DFT results

Crystal & Space group & Theory & Result \\
\hline
orthorhombic ordered Ba$_{0.25}$Sr$_{0.75}$ & Immm & DFT (r2SCAN) & cohesive energy 1.88 eV atom⁻¹; D(E$_{F}$) 0.29 per eV per atom; Sommerfeld constant without mass enhancement 0.69 mJ/(mol K²); theoretical density 2.81 g/cc \\
monoclinic PaMgNa$_{2}$Te$_{4}$ & P2/m & r2SCAN+rVV10 & cohesive energy 3.73 eV atom⁻¹; theoretical density 5.49 g/cc \\
monoclinic PuHgBa$_{2}$S$_{5}$ & Cc & r2SCAN+rVV10 & cohesive energy 4.50 eV atom⁻¹; theoretical density 6.13 g/cc \\
orthorhombic AlLaSr & Cmcm & DFT (r2SCAN) & cohesive energy 3.36 eV atom⁻¹; D(E$_{F}$) 0.81 per eV per atom; Sommerfeld constant without mass enhancement 5.73 mJ/(mol K²); theoretical density 3.64 g/cc \\
NpNCl & R-3m & r2SCAN+rVV10 & cohesive energy 5.69 eV atom⁻¹; theoretical density 8.02 g/cc \\
LiPb2CeSe4 & P2/m & r2SCAN+rVV10 & cohesive energy 4.13 eV atom⁻¹; theoretical density 6.68 g/cc \\
monoclinic PaMgRb$_{2}$S$_{4}$ & P2/m & r2SCAN+rVV10 & cohesive energy 4.54 eV atom⁻¹; theoretical density 4.36 g/cc \\